Calculated properties

DD-PBE0 on HSE06 geometries predicts that a N–N defect pair (N_O–N_O) in theta-alumina (charge -1, spin 1/2, on the O site with 3 Al at a mean 1.79 Å and the O site with 3 Al at a mean 1.79 Å, about C2h symmetry, nucleus: Al with 3 O at 1.77 to 1.80 Å and 1 N at 1.78 Å, 1.78 Å from the atom with the most spin, mean of 4 alike) (remark: this charge is never the stable one; the isotropic part lacks core polarization) has an isotropic ²⁷Al HFCC of -23.3 MHz and a ²⁷Al anisotropic hyperfine constant b (A∥ = a + 2b) of -0.88 MHz.
DD-PBE0 on HSE06 geometries gives Cd on Al's site in wurtzite AlN [P63mc] (charge 0, spin 1/2, about C3v symmetry, nucleus: Al with 4 N at 1.89 to 1.90 Å, 2.8 Å from the atom with the most spin) (remark: the isotropic part lacks core polarization) an isotropic ²⁷Al HFCC of 5.48 MHz and a ²⁷Al anisotropic hyperfine constant b (A∥ = a + 2b) of 0.34 MHz.